cubic MgZn3Se4 (#215), Si_i center, ordered alloy, elemental reference states for all atomic chemical potentials
functional: HSE06
remark: a lower state may be missing; the guest may have taken a host atom's site; not checked against measurements
formation energy with Fermi level at valence band top (charge +4): -0.72 eV

cubic Al4Sb3As (#215), Ca_Al center, ordered alloy, elemental reference states for all atomic chemical potentials
functional: HSE06
remark: not converged with the cell's size; not checked against measurements
formation energy with Fermi level at valence band top (charge 0): 0.74 eV

rock-salt lead sulphide, B_S center, dopant-favourable growth limit, (Δμ_B, Δμ_S) = (-0.15, -1.34) eV with respect to the elements
functional: r2SCAN+rVV10 with HSE06 band edges
remark: not converged with the cell's size; not checked against measurements
formation energy with Fermi level at valence band top (charge +1): 3.46 eV

zircon-type hafnium orthosilicate, Fe_i center, μi = μi(pure element) for every species
functional: HSE06
remark: a lower state may be missing; a hybrid suits this metal reservoir poorly; not checked against measurements
formation energy with Fermi level at valence band top (charge -1): 11.38 eV
formation energy with Fermi level at valence band top (charge -2): 17.56 eV

orthorhombic tritantalum pentanitride (#63), Li_Ta center, Wyckoff 4c, coordination shell 6 × N, avg. distance 2.08 Å, μ − μ(element) = -1.85 eV for Li and -1.68 eV for Ta
functional: r2SCAN with HSE06 band edges
remark: not checked against measurements
formation energy with Fermi level at valence band top (charge +2): 3.08 eV
formation energy with Fermi level at valence band top (charge +1): 4.14 eV
formation energy with Fermi level at valence band top (charge 0): 5.80 eV
formation energy with Fermi level at valence band top (charge -1): 7.46 eV
formation energy with Fermi level at valence band top (charge -4): 10.61 eV
formation energy with Fermi level in mid gap: 5.27 eV

rhombohedral barium titanium oxide (#160), N_O center, dopant-favourable growth limit, (Δμ_N, Δμ_O) = (-1.03, -4.12) eV with respect to the elements
functional: r2SCAN with HSE06 band edges
remark: not checked against measurements
formation energy with Fermi level at valence band top (charge +4): -3.40 eV
formation energy with Fermi level at valence band top (charge +3): -2.32 eV
formation energy with Fermi level at valence band top (charge +2): -0.82 eV
formation energy with Fermi level at valence band top (charge +1): 0.67 eV
formation energy with Fermi level at valence band top (charge 0): 2.21 eV
formation energy with Fermi level at valence band top (charge -1): 3.88 eV

monoclinic Al7BN8 (#8), Nb_Al center, chemically ordered alloy, 4b position with a first shell of 4 N at a mean radius of 1.90 Å, each μ fixed at its elemental-phase value
functional: HSE06
remark: a hybrid suits this metal reservoir poorly; not checked against measurements
formation energy with Fermi level at valence band top (charge -2): 12.15 eV

inverse spinel dizinc stannate (#91), Ru_Sn center, dopant-favourable growth limit, (Δμ_Ru, Δμ_Sn) = (0, -2.02) eV with respect to the elements
functional: r2SCAN with HSE06 band edges
remark: not checked against measurements
formation energy with Fermi level at valence band top (charge +1): -1.68 eV
formation energy with Fermi level at valence band top (charge 0): 0.36 eV
formation energy with Fermi level at valence band top (charge -1): 3.59 eV
formation energy with Fermi level in mid gap: -0.04 eV

magnesium aluminum oxide spinel, Se_O center, dopant-favourable growth limit, (Δμ_Se, Δμ_O) = (-0.04, -3.33) eV with respect to the elements
functional: r2SCAN with HSE06 band edges
remark: not checked against measurements
formation energy with Fermi level at valence band top (charge +2): -0.27 eV
formation energy with Fermi level at valence band top (charge +1): 1.38 eV
formation energy with Fermi level at valence band top (charge 0): 3.68 eV
formation energy with Fermi level in mid gap: 3.68 eV

cristobalite-like germanium(IV) selenide (#122), F_Se center, μi = μi(pure element) for every species
functional: HSE06
remark: not checked against measurements
formation energy with Fermi level at valence band top (charge -3): 4.31 eV

MgZn7Se8 (F-43m), Ba on Mg's site, an ordered alloy, in the growth that favours it most, with chemical potentials relative to the elements of -4.69 eV for Ba and -2.86 eV for Mg
functional: r2SCAN with HSE06 band edges
remark: not converged with the cell's size; not checked against measurements
formation energy with Fermi level at valence band top (charge +2): 2.50 eV
formation energy with Fermi level at valence band top (charge 0): 2.51 eV
formation energy with Fermi level in mid gap: 2.51 eV

luzonite Ga3AlAs4 (P-43m), Ca on Ga's site, an ordered alloy, in the growth that favours it most, with chemical potentials relative to the elements of -2.56 eV for Ca and -0.87 eV for Ga
functional: r2SCAN with HSE06 band edges
remark: not checked against measurements
formation energy with Fermi level at valence band top (charge 0): 2.46 eV
formation energy with Fermi level at valence band top (charge -1): 2.69 eV
formation energy with Fermi level in mid gap: 1.85 eV

hafnium zirconate (#4), Co_i center, ordered alloy, at the chemical-potential limit that minimizes the defect formation energy, μ_Co = 0 eV referenced to the element
functional: r2SCAN with HSE06 band edges
remark: a lower state may be missing; not checked against measurements
formation energy with Fermi level at valence band top (charge -3): 18.50 eV
formation energy with Fermi level in mid gap: 2.80 eV

rhombohedral LN (#161), Ar_i center, μi = μi(pure element) for every species
functional: HSE06
remark: a lower state may be missing; not checked against measurements
formation energy with Fermi level at valence band top (charge +3): -0.80 eV

cubic Ga3AlP4 (#215), Na_Al center, chemically ordered alloy, growth conditions giving the lowest formation energy, Δμ(Na) = -0.71 eV, Δμ(Al) = -1.18 eV with respect to elemental Na and Al
functional: r2SCAN with HSE06 band edges
remark: not converged with the cell's size; not checked against measurements
formation energy with Fermi level at valence band top (charge +1): 3.27 eV

ZrO2 (Pca21), interstitial Fe, in the growth that favours it most, with chemical potentials relative to the elements of 0 eV for Fe
functional: r2SCAN with HSE06 band edges
remark: a lower state may be missing; not checked against measurements
formation energy with Fermi level at valence band top (charge -2): 13.45 eV
formation energy with Fermi level in mid gap: 2.79 eV